Formula & Case & Theory & Remark & Band position (harmonic approximation) [cm-1] \\
\hline
OH-terminated amorphous SiO$_2$ (4.1 OH nm⁻²) & band of the bend of OH bonded to Hf and Si (mixed with the Si-O stretch of OH bonded to Si; one mode per cell) at the reacting site before the step O-H* + O-Hf(OMe)3* → (O)2Hf(OMe)2* + MeOH (earlier: Hf(OMe)4 monomer binds at O-H and loses OMe as MeOH), 1.5 nm² per periodic cell & r²SCAN+rVV10 & such values missed their lab check in r2SCAN+rVV10; one small patch, and a learned potential made the glass & 951 \\